Calculated properties

[MACE-MPA-0 (machine-learned potential)] CeFeCoP2 (I-4m2, tetragonal) (remark: doubtful: the cell and its end members may not have kept one structure): alloy formation enthalpy from the I4/mmm parent compounds CeFe2P2 and CeCo2P2 = 0.647 meV atom⁻¹